CH3C(C)C(C)(CH3)O adsorbed on Ru(0001) by rev-vdW-DF2 => nearest surface Ru distance from adsorbate C 1.96 Å, nearest surface Ru distance from adsorbate O 2.12 Å, largest C-C bond length inside the adsorbate 1.53 Å, adsorbate C–O bond length 1.49 Å